Crystal & Space group & System & Method & Remark & Result & measured \\
\hline
hexagonal BP & P6$_{3}$mc, no. 186 & start: r²SCAN & GW (G0W0@r²SCAN) & - & calculated bandgap 2.2 eV & BP (phase not stated): band gap = 2.1 eV (indirect, approximate) \\
orthorhombic InCl & Ibam, no. 72 & - & r²SCAN+rVV10 & - & D$_{calc}$ 4.46 g/cm³; cohesive energy per atom 2.96 eV/atom & InCl (P213): cohesive energy = 2.95 eV per atom; InCl (phase not stated): density = 4.19 g/cm³ (cubic) \\
orthorhombic Ba$_{2}$CaAs$_{4}$ & Fdd2, no. 43 & - & r²SCAN+rVV10 & - & calculated direct band gap 0.85 eV & - \\
cubic Hf(111) slab & Im$\bar{3}$m, no. 229 & - & r2SCAN meta-GGA & perhaps lowered by a distortion & surface energy γ 1.5 J/m^2 & - \\
cubic Ta$_{7}$W & Im$\bar{3}$m, no. 229 & - & r²SCAN+rVV10 & - & formation energy from the elements 0.0 eV/atom & - \\
monoclinic Zn$_{4}$Fe$_{2}$O$_{7}$ & P2/m, no. 10 & - & r²SCAN+U & - & magnetic moment per atom 0.0 μB per atom & - \\
MgB4 & Pnma & - & fully quasi-harmonic phonons in HSE06 (with r²SCAN's k-mesh correction) & - & directionally averaged coefficient of linear thermal expansion at 300 K from HSE06 within the full quasiharmonic approximation 5.9 ×10⁻⁶ K⁻¹ & - \\
monoclinic Cd$_{2}$Zn$_{2}$Te$_{3}$Se(11$\bar{1}$) slab & C2, no. 5 & - & HSE06, as a correction to r²SCAN+rVV10 & - & HSE06 ionization potential of the most stable surface 5.73 eV; HSE06 electron affinity 3.87 eV & - \\
orthorhombic ZnPt$_{2}$Ru$_{3}$O$_{12}$ & Cmm2, no. 35 & - & r2SCAN meta-GGA & - & D$_{calc}$ 8.23 g/cm³; energy above the lowest-energy combination of other phases 6 meV/atom; cohesive energy per atom 4.66 eV/atom; electronic DOS g(E$_{F}$) 0.28 per eV per atom & - \\
Ba3PtZrSe2S4 & Cc & Na on Ba's site & the study of a defect (r²SCAN, against HSE06's band edges, with one trapped carrier's self-interaction removed) & - & defect formation enthalpy at mid-gap E$_{F}$ under the growth conditions most favourable to the defect 0.31 eV & - \\
monoclinic FeCoP$_{2}$(001) slab & P2$_{1}$/m, no. 11 & spin polarisation off & r2SCAN meta-GGA & - & surface energy γ 1.9 J/m^2 & - \\
hexagonal TiSi$_{2}$N$_{4}$ & P6$_{3}$/mmc, no. 194 & - & r2SCAN meta-GGA & - & atomic volume 10 Å³ per atom & - \\